Calculations on gaseous Ti(OH) with ωB97M-V//PBE0-D3(BJ) (remark: a ground state's spin is unsure) yield a ground-state spin multiplicity of 4. With r2SCAN+rVV10, we obtain for the etch step (*Si)2CF2 + F2(g) → (*Si)CF3 + *SiF (F2 breaking the C-Si back bond; once the site has reacted with 1 F2; C in place of the reacting Si atom) on Si(100)(2×1) with two F atoms per dimer (one on each Si) (1.18 nm² supercell) a ZPE correction to the reaction energy (separated reactants → product) of 0.12 eV. With HISS, we obtain for the F dopant at the O site of amorphous In-Ga-O with cation ratio In:Ga = 3:1 (remark: a learned potential made the glass; not checked against measurements; some sites trap no further electrons; some of its traps are shallow in r2SCAN, and may ionise in a larger cell) a σ of ε(+1/-1) over sites of 0.42 eV. Calculations on a 4-layer stack of BN in Ab Bc Cb Bc stacking (stacking written from the bottom layer up, anion sites capitalized) with rev-vdW-DF2 (remark: not checked against measurements) yield a valence band edge Ev relative to the vacuum above the top surface of -5.900 eV and a conduction band edge with respect to the vacuum level above the slab of -1.786 eV. Calculations on an extra Co atom in amorphous SiOCN with 11% H (mean over cells' lowest sites) with HSE06 on r2SCAN geometries (remark: not checked against measurements; the glass is a bond-switching model) yield a charge-state transition level (+1/+2) referenced to the VBM of 1.74 eV and a charge-state transition level (0/+1) referenced to the VBM of 2.61 eV. Calculations on the gas-phase dissociation Zn(allyl)Cl⁻ → ZnCl⁻ + allyl with ωB97M-V//ωB97X-D3(BJ) (remark: not checked against measurements) yield an E_diss at 0 K of 0.79 eV. With PBEsol on HSE06 geometries, we obtain for As on Si's site next to F on O's site in α-quartz SiO2 (P3221) (charge -1, spin 1/2, about C1 symmetry, nucleus: O with 2 Si at 1.61 Å, 3.53 Å from the atom with the most spin) (remark: this charge is never the stable one) a ¹⁷O hyperfine coupling (Axx + Ayy + Azz)/3 of -6.42 MHz, a ¹⁷O dipolar hyperfine coupling T (A∥ = a_iso + 2T) of -1.25 MHz, a ¹⁷O quadrupole coupling constant of -5.30 MHz and a N↑ − N↓ in the atom's Voronoi cell of 0.018 electrons. Calculations on the reaction CCN* → CN* + C* on Al/Rh-terminated RhAl(110) with RPBE//rev-vdW-DF2 (remark: the surface itself rearranges; a lower path, on which other bonds change too, may exist) yield an activation energy from the adsorbed reactant of 1.86 eV. Calculations on (110) cleavage of Al (Fm3̄m) (bulk interplanar distance at the cut d = 1.41 Å) with r²SCAN (remark: not checked against measurements) yield a relaxed work of separation W_sep in the 1×1 surface cell (both surfaces combined) of 2.29 J/m2, an unrelaxed work of separation (both surfaces combined) of 2.33 J/m2, a critical cleavage stress σc for rigid separation of 14.0 GPa, a crack opening at the maximum of the traction–separation curve of 0.6 Å and an unrelaxed cleavage energy per broken bond of 0.27 eV. Calculations on SiH3Cl adsorbed on non-crystalline Al₂O₃ with 7.2 surface OH groups per square nanometer (1.11 nm² supercell, gas pressure 10 Pa) with transition-state theory on optB88-vdW//r2SCAN+rVV10 (remark: not checked against measurements; includes a surface proton's move; one patch of a glass that a learned potential made; the slab has a lower form) yield a common logarithm of the fraction of sites occupied by the intact molecule at equilibrium at 250 °C, disregarding reactions of -4.1. Calculations on Sn_Si at a 30° Si-core Shockley partial on the (0001) basal plane of SiC (P6₃mc) (4H polytype, Burgers vector 1/3⟨1-100⟩, line along ⟨11-20⟩, glide plane (0001), core structure: glide set, with its core atoms paired along the line, one defect per 12.3 Å of line) with r²SCAN yield a shortest bond length of Sn at the dislocation core in the 0 charge state of 2.11 Å, a Löwdin Q(Sn), core site, charge state 0 of 1.13 e, a core-centre distance of the minimum-energy site, charge 0 of 2.7 Å and an excess Voronoi volume of its most stable site in the clean dislocation core, for charge state 0 of 4.3 %. Calculations on TaN (P6̄m2) (structure type WC, compressive load ∥ [0001], other σij = 0) with r²SCAN yield a relative volume change at 0.8% compressive strain of -0.5 %, a relative volume change at 2% compressive strain of -1.3 %, a relative volume change at 4% compressive strain of -2.6 %, a relative volume change at 6% compressive strain of -3.8 %, a relative volume change at 8% compressive strain of -5.0 % and a relative volume change at 10% compressive strain of -6.2 %.